Computed values

When a (110) slab of YGG (Y3Ga5O12) is calculated with r2SCAN meta-GGA, the N2 adsorption energy (r2SCAN) is -0.29 eV.